[r2SCAN meta-GGA] monoclinic CaIrZnIn (#12): ε″ (interband, 0.5 eV) = 69, ε″ (interband, 0.75 eV) = 42, ε″ (interband, 1 eV) = 26, ε″ (interband, 1.25 eV) = 22, ε″ (interband, 1.5 eV) = 22, ε″ (interband, 2 eV) = 18
[r2SCAN with spin–orbit coupling] tetragonal CsRbCl2F8 (#82): SOC-induced valence-band spin splitting = 0.00 meV, conduction-electron spin splitting = 1 meV
[r2SCAN+U] triclinic BaCr2(P2O7)2 (#2): shear modulus = 54.0 GPa, modulus of elasticity = 126 GPa, Poisson's ratio σ = 0.17, calculated density = 3.54 g/cm³, bulk modulus B = 60.0 GPa, A^U = 0.62
[r2SCAN meta-GGA] orthorhombic La3RuN (#62): lanthanum 5d density of states at the Fermi energy per eV per lanthanum atom = 0.56, lanthanum 4f density of states at the Fermi energy per eV per lanthanum atom = 0.049, ruthenium 4d density of states at the Fermi energy per eV per ruthenium atom = 0.32, nitrogen 2p density of states at the Fermi energy per eV per nitrogen atom = 0.063